DFT results

- Cs2AuBi (Cmcm), Sb substituting for Bi, 1 in 8: DFT-r2SCAN lattice constant a 11.87 Å, lattice constant b 8.023 Å, lattice constant c 7.467 Å, mean distance from the doped site to its 2 nearest neighbours 2.658 Å, change in volume per atom -0.602 %